We ran r²SCAN on Cr2MnPd9 (space group P4/mmm) and found that its ΔH_f is -0.2 eV/atom.
When (NH4)2HPO3·H2O (space group P21/c) is calculated with r2SCAN + spin-orbit coupling, the VB spin splitting is 0.00 meV, the k-linear spin-splitting coefficient of the valence band is 0.00 eV Å, the conduction band spin-splitting energy is 0.00 meV and the conduction-band spin-splitting coefficient α is 0.00 eV Å.
When Ta2CoAu (space group P4mm) is calculated with r²SCAN, the elastic constant C11 is 274 GPa, the elastic constant C12 is 183 GPa, the elastic constant C13 is 196 GPa, the elastic constant C33 is 253 GPa, the elastic constant C44 is 116 GPa and the elastic constant C66 is 128 GPa.
We ran r2SCAN+rVV10 on AuSrAs (space group P-6m2) and found that its first-neighbor distance r(Au–As) is 2.58 Å, its first-neighbor distance r(Sr–As) is 3.31 Å and its first-neighbor distance r(Sr–Au) is 3.32 Å.